[HSE06 with spin-orbit coupling] trigonal LiGeSe [P-3m1]: magnitude of the HSE06 energy of the closest Weyl/Dirac node relative to the Fermi level = 0.09 eV, HSE06 separation of the Weyl nodes closest to the Fermi level = 0.00 Å⁻¹, minimum HSE06 gap on a sphere enclosing the nearest Weyl or Dirac point = 0.074 eV, log₁₀(n_e/cm⁻³) at 300 K from HSE06 = 18.6